DFT-HSE06 gives a gold-for-germanium substitution (AuGe) in zinc-blende Ge$_{0.5}$Si$_{0.5}$ (ordered model, charge +1) (remark: rough, as its electronic state depends on the k-points) a distance from Au to Si (the 4 nearest Si) of 2.43 Å.